First-principles data

Within r2SCAN+rVV10, the (100) surface of ZrBr$_2$ (space group No. 2) is found to have a surface energy σ of 0.2 J/m2. Within r2SCAN+rVV10, the (01-11) surface of Ca3Sn2GeTe6 (space group P-3m1) (remark: perhaps lowered by a distortion) is found to have a surface energy σ of 0.5 J/m2. The (11$\bar{1}$) surface of Sr$_{16}$Bi$_7$PdPtSc$_7$O$_{48}$ (space group No. 2) was studied in r²SCAN (remark: may be polar), where its surface energy σ equals 1.3 J/m2. The (210) surface of CaO$_2$ (space group No. 205) was studied in r²SCAN, where its surface energy σ equals 0.9 J/m2. Within r2SCAN+rVV10, the (012) surface of K2MgTiO4 (space group Pca21) is found to have a surface energy σ of 0.8 J/m2. The (103) surface of LiZr$_2$N$_3$ (space group No. 71) was studied in r²SCAN, where its surface energy σ equals 1.3 J/m2. Within r²SCAN, the (113) surface of Mg6AgGa3 (space group P21/m) is found to have a surface energy σ of 0.7 J/m2. Within r²SCAN, the (0001) surface of Bi$_3$SeBr$_7$ (space group No. 156) is found to have a surface energy σ of 0.0 J/m2. The (11$\bar{2}$0) surface of Sr$_3$PbGa$_2$Ta$_2$O$_{12}$ (space group No. 148) was studied in r²SCAN, where its surface energy σ equals 1.3 J/m2. The (12$\bar{3}$2) surface of Ac$_3$AsS$_3$ (space group No. 161) was studied in r²SCAN, where its surface energy σ equals 0.9 J/m2. Within r2SCAN+rVV10, the (21-31) surface of RbBa6SrBi3Te3 (space group R3) (remark: may be polar) is found to have a surface energy σ of 0.6 J/m2. Within r²SCAN, the (101) surface of Y$_4$AlO$_6$(AsO$_4$) (space group No. 9) is found to have a surface energy σ of 1.2 J/m2. The (331) surface of Hf3GeSi5 (space group F222) was studied in r²SCAN, where its surface energy σ equals 1.7 J/m2. Within r²SCAN, the (0001) surface of Ta$_2$WAu$_2$C$_2$ (space group No. 160) is found to have a surface energy σ of 1.3 J/m2. The (103) surface of MgCdSn$_2$As$_4$ (space group No. 82) was studied in r²SCAN, where its surface energy σ equals 0.7 J/m2. The (010) surface of HfTi3O8 (space group Cm) was studied in r2SCAN+rVV10, where its surface energy σ equals 1.0 J/m2.